Calculated properties

RPBE//r2SCAN+rVV10 run on O/Cl-Ge(111) (one Cl atop every surface Ge, 2.4 O per nm²), reaction O(g) → O(surface), 1.25 nm² cell (remark: r2SCAN+rVV10 missed its lab check on metals; a rebuilt layer, which a real surface needn't reach) finished: mean reaction energy (from zero up to this coverage) = -4.21 eV